Calculated properties

| crystal | symmetry | system | functional | remark | energy of substitution [eV] |
|---|---|---|---|---|---|
| B3 zinc monoxide | - | Zn-site Co (Co(Zn)), site fraction 1/16 | GGA-PBEsol | - | 1.87 |
| trigonal W3MoCrN5 | P3m1 | W-site Zr (Zr(W)) (site 2 of 3), site fraction 1/12 | DFT-LDA | doubtful: it includes the strain energy of another functional's geometry | -3.45 |
| monoclinic ordered In0.25Al0.75As0.75Sb0.25 | Pm | Al-site Be (Be(Al)) (next to 4 As), site fraction 1/12 | r2SCAN+D3(BJ)-ATM | - | 1.29 |
| tetragonal Ta3Mo5 | P4/mmm | Mo-site W (W(Mo)) (next to 2 Mo and 6 Ta), site fraction 1/20 | GGA-PBEsol | - | 0.12 |
| NbMn4In | F-43m | Pb substituting for In, 1 in 4 | HSE | doubtful: it includes the strain energy of another functional's geometry | 0.31 |
| B2 PdAl | Pm-3m | Al-site vanadium, site fraction 1/16 | HSE | doubtful | 1.06 |
| hexagonal W3Se2Te4 | P-6m2 | Se-site Sb (Sb(Se)), site fraction 1/8 | MACE-MPA-0 (machine-learned potential) | doubtful: it includes the strain energy of another functional's geometry | 1.82 |
| tetragonal Cs2ZrBr5I | I4mm | Cs-site Rb (Rb(Cs)), site fraction 1/8 | SCAN+rVV10 | doubtful: it includes the strain energy of another functional's geometry | 0.30 |
| tetragonal Mg3La4Ge | P4/mmm | Mg-site Cd (Cd(Mg)) (14-fold site), site fraction 1/12 | r²SCAN | - | -0.53 |
| Ta2W | C2/m | Nb substituting for W, 1 in 12 | HSE | - | 0.22 |
| monoclinic BaNbP2O8 | C2/m | O-site Cl (Cl(O)) (site 2 of 3), site fraction 1/24 | vdW-DF-cx | doubtful: it includes the strain energy of another functional's geometry | 3.54 |
| NbO | Pm-3m | F substituting for O, 1 in 12 | WC | doubtful: it includes the strain energy of another functional's geometry | 1.79 |